DFT results

compound, space group, method, result
orthorhombic Ra₂CdSb₂, Ibam, r²SCAN+rVV10, occupation n_4d per Cd atom 10; band center ε_4d − E_VBM of occupied Cd states -8.95 eV; occupation n_5s per Sb atom 1.8; band center ε_5s − E_VBM of occupied Sb states -8.30 eV; occupation n_5p per Sb atom 4.8; band center ε_5p − E_VBM of occupied Sb states -1.37 eV
tetragonal YRu₂GeSi, I4mm, r²SCAN, occupation n_4p per Ge atom 2.8; centre of gravity of the occupied Ge 4p states with respect to the Fermi energy -3.53 eV; occupation n_3p per Si atom 2.7; centre of gravity of the occupied Si 3p states with respect to the Fermi energy -3.59 eV